| Compound | Space group | Functional | Remark | Result |
|---|---|---|---|---|
| C₉H₁₂ClN₃O₄ | #2 | r2SCAN+rVV10 | - | average Bader volume of C 8.7 Å^3; average Bader volume of H 4.2 Å^3; average Bader volume of O 16.1 Å^3; average Bader volume of N 11.0 Å^3; average Bader volume of Cl 33.2 Å^3 |
| Ti₄MoN₄ | #87 | r2SCAN | - | density of states at the Fermi level 0.29 per eV per atom |
| Tl₂CdVF₆ | #225 | r2SCAN+U | - | energy above hull (E_hull) 30 meV per atom; crystal density 7.18 g cm⁻³; formation enthalpy with spin-orbit coupling -2.397 eV atom⁻¹ |
| ZnPu₂F₈ | #12 | r2SCAN | - | enthalpy of formation -3.67 eV atom⁻¹ |
| BaRhSn₄ | #63 | r2SCAN | - | volume-normalized absorption cross section of a small nanosphere in water (400–700 nm) 17 μm²/μm³; volume-normalized absorption cross section of a small nanosphere in water (700–1350 nm) 4.4 μm²/μm³ |
| YAuSnTe₃ | #62 | r2SCAN+rVV10 | - | enthalpy of formation -0.75 eV atom⁻¹ |
| KPb2MoF8 | P2/m | r2SCAN+U | - | enthalpy of formation -2.71 eV atom⁻¹ |
| Ta₂NbAu | #123 | r2SCAN | - | reflectivity for light of wavelength 450 nm 53 %; reflectivity for light of wavelength 550 nm 53 %; reflectivity for light of wavelength 633 nm 60 %; reflectivity for light of wavelength 650 nm 60 % |
| HfNi4Ga3 | P4/mmm | r2SCAN | - | average interband ε₂ between 800 and 2500 nm 26 |
| Sc₃As₂S | #71 | r2SCAN | metallic, and in good metals electrons carry most of the heat | carrier thermal conductivity at room temperature according to the Wiedemann–Franz law 44 W/(m K); B/G 1.43; speed of longitudinal sound waves 6.41 km/s; shear wave velocity 3.86 km/s; average sound velocity 4.26 km/s; Debye temperature θ_D 471 K; minimum lattice thermal conductivity κ_min 1.1 W/(m K) |
| La₃Rh₄Ga₄ | #12 | r2SCAN | - | number of electrons in occupied 4s states per Ga atom 1.2; occupied Ga 4s band centre relative to E_F -6.68 eV; number of electrons in occupied 4p states per Ga atom 2.0; occupied Ga 4p band centre relative to E_F -2.49 eV |
| U2H2Br3Cl | P3m1 | r2SCAN+rVV10 | - | theoretical band-gap energy 1.09 eV |